First-principles data

crystal & symmetry & case & method & remark & result \\
\hline
hydroxylated monoclinic HfO2(001), with 7.6 bridging OH per nm², then modified (OH replaced by F: 5.7 per nm²) & - & recoil ejection of HfF from the surface, single trajectory, E$_{recoil}$ = 16.4 eV, HfF with its bridging ligands kicked collectively along the outward normal, 4 Hf–O + 1 Hf–F + 1 F–Hf bonds to the surface, Hf depth 1.16 Å below the top atom, cell area 1.06 nm², 0 K, leaving fragment = kicked atoms + ligands still attached − any lost & r2SCAN molecular dynamics & may be off, as the trajectory didn't conserve energy well & height gained by the departing fragment at t = 13.3 fs 0.52 angstrom; height gained by the departing fragment at t = 28.3 fs 1.04 angstrom; height gained by the departing fragment at t = 43.3 fs 1.51 angstrom; height gained by the departing fragment at t = 62.8 fs 2.03 angstrom; height gained by the departing fragment at t = 85.3 fs 2.50 angstrom; height gained by the departing fragment at t = 118.3 fs 3.01 angstrom \\
tetragonal (P42/nmc) ZrO2 with Mg on 3.12% of the cation sites and Mo on 3.12% of the cation sites & - & stress-free, one quasi-random Zr30MgMoO64 cell & HSE06 on r2SCAN+rVV10 geometries & not checked against measurements & energy of the highest filled state with respect to the polar Pca2_1 phase's, with the anions as the alignment reference -0.18 eV; conduction band minimum relative to that of the polar Pca21 phase (aligned at the anions) 0.37 eV \\
vacancy on an O site near the interface of SiO$_{2}$ with polar-face 4H-SiC (structure model 3) & - & d = 3.2 Å into a-SiO$_{2}$ from interface 1, 4H-SiC(0001) Si face / a-SiO$_{2}$, 2 Si nearest neighbors & HSE06 hybrid DFT & one site in one model; one charge is only metastable; this method missed its lab check; includes rebonding & vertical +1-to-0 level measured from the valence band maximum of 4H-SiC 3.27 eV; lattice relaxation energy following the vertical +1 → 0 transition 4.02 eV; mass-weighted atomic displacement on charge capture or emission, ΔQ (+1/0) 7.0 amu^½ Å \\
reaction WO2Cl2(g) + 8/3 BH3(g) → W(s) + 2/3 BCl3(g) + 2 BH2OH(g) + H2(g) & - & - & RPBE//rev-vdW-DF2 & this method missed its lab check, putting depositions too far uphill & ΔE$_{rxn}$ (electronic) -3.04 eV; Gibbs free energy of reaction at 200 °C and 1 bar partial pressure of each gas -2.71 eV; Gibbs free energy of reaction at 300 °C and 1 bar partial pressure of each gas -2.68 eV; Gibbs free energy of reaction at 400 °C and 1 bar partial pressure of each gas -2.65 eV \\
Si(001) channel with La-doped HfO$_{2}$/SiO$_{2}$ as gate dielectric & - & added B atom (bonded to 1 O at 1.35 Å and 2 Si at 2.08 Å; 1.0 Å into the Si from the Si/SiO2 interface at the channel's lower face) at a Si dangling bond (backed by two Si and one O) with B in place of the Si (charge 0; 1.0 Å into the Si from the Si/SiO2 interface at the channel's lower face) in a stack & HSE06 hybrid DFT & one small model of the interface & ground-state IAO charge of B 0.05 e \\
α-cristobalite SiO$_{2}$(101) surface with 4.9 single silanol groups per nm² & - & band of the Ru-C stretch of CH bonded to two C and Ru (mixed with the skeletal bend at CH bonded to two C and Ru; one mode per cell) at the reacting site after the step Ru(chd)(CO)3 → Ru(chd)(CO)2* + CO (chd = 1,3-cyclohexadiene), lateral cell size 1.6 nm² & r2SCAN+rVV10 & the product may have lower forms; less sure, as it couples to atoms that were held & portion of the band attributable to the stated motion 31 % \\
Ti(CH$_{3}$)Cl$_{3}$ on aluminum-terminated γ-TiAl(110) with a pre-existing chlorine coverage of 8.8 atoms per nm² & - & simulation cell of 1.37 nm² in the surface plane & rev-vdW-DF2 & this method missed its lab check on clean surfaces; the surface itself rearranges; the layer rearranges into a lower form than its reference; an adsorbed state may be short-lived; the search may have missed a lower arrangement of the layer; may include a further rebuilding of the surface; the layer is metastable; it binds differently on the clean surface & shift in adsorption energy vs. the clean surface (positive if weaker) 1.93 eV \\
a-InGaZnO (In:Ga:Zn = 1:4:1) & - & O atom (bonded to 3 Ga and 1 Zn; 2.91 Å from the defect) at interstitial H (charge -1; as a hydroxyl; nearest metals Ga at 2.3 Å, Ga at 2.5 Å, Ga at 2.5 Å, Ga at 2.9 Å and In at 3.3 Å) & LAK on r2SCAN geometries & such values missed their lab check; a learned potential made the glass; metals trap two of the electrons, and in HSE06 such forms are almost never as stable as charge +1; includes a lasting rearrangement of the glass & NQCC C_Q for ¹⁷O -2.19 MHz \\
HCOOH* on O-precovered Ru(10$\bar{1}$5), 8.9 O nm⁻² & - & simulation cell of 1.35 nm² in the surface plane & optB88-vdW//rev-vdW-DF2 & the same calculation in rev-vdW-DF2 missed its lab check on clean surfaces; an adsorbed state may be short-lived; the search may have missed a lower arrangement of the layer & shift in adsorption energy vs. the clean surface (positive if weaker) 0.25 eV \\
P incorporated in place of trivalent Ge (bonded to three Ge) near the interface of the HfO$_{2}$/Ge(001) stack & - & d = 0.6 Å into Ge, interface 2: lower Ge(001)/HfO$_{2}$ & HSE06 hybrid DFT & one site in one model; shallow levels aren't counted; includes a wider rearrangement of the stack & most stable charge state over the full Ge bandgap 0.00 e \\
zirconium monocarbide & Fm$\bar{3}$m & interstitial O diffusion, in its equilibrium configuration O kicks out a host C atom and occupies its site & PBEsol on rescaled r2SCAN geometries & not checked against measurements; reaching this path from the most stable site may cost more & migration barrier for 3D diffusion without ZPE correction 2.18 eV; E$_{m}$ for 3D diffusion (incl. r2SCAN ZPE) 2.21 eV \\
a single Hf adatom on Ag(111) & - & - & transition-state theory on PBEsol & the same calculation in r2SCAN+rVV10 missed its lab check on barriers; functionals disagree on its spin; the prefactor is assumed, and may be tenfold off; only a scale, as the barrier is under 3 kT & k$_{hop}$ per path along the easiest direction (T = 25 °C) 1.3e+12 s⁻¹; k$_{hop}$ per path along the easiest direction (T = 100 °C) 2.2e+12 s⁻¹; k$_{hop}$ per path along the easiest direction (T = 250 °C) 4.4e+12 s⁻¹; k$_{hop}$ per path along the easiest direction (T = 400 °C) 6.9e+12 s⁻¹ \\